Computed values

Ca1 Pb1 Sn1 Te3 [Imm2] by r2SCAN+rVV10 → cell volume per atom 32.9 Å^3/atom
tungsten dioxide (WO2) [P42/mnm] by r2SCAN+U → bulk elastic modulus 260 GPa